DFT results

Task: estimate the r²SCAN on r²SCAN+rVV10 geometries result for a Cl atom (bonded to In; one of 3 alike) of intact adsorbed InCl3 on Si(100)-(2×1) with every dimer capped by one OH and one H, the OH groups aligned on one side of the row (areal coverage of 0.85 per square nanometer) (remark: the surface is metastable, as it has a lower form; less sure, as electrons probably drifted into a level that the hole pulls down).
Answer: atoms-in-molecules (AIM) charge on Cl with the core vacancy present and its charge counted 0.12 e and Bader electrons gained by the adsorbate upon core-hole creation (overestimates the charge transfer) 0.17

Q: What does r²SCAN on r²SCAN+rVV10 geometries give for a Cl atom (bonded to W, and to Mo of the surface; one of 2 alike) of intact adsorbed WCl5 on clean Mo(110) surface (areal coverage of 0.89 per square nanometer) (remark: at best metastable, as a reacted form is lower)?
A: The Bader charge on Cl in the ground state is -0.58 e, the atoms-in-molecules (AIM) charge on Cl with the core vacancy present and its charge counted is -0.06 e and the Bader electrons gained by the adsorbate upon core-hole creation (overestimates the charge transfer) is 0.69.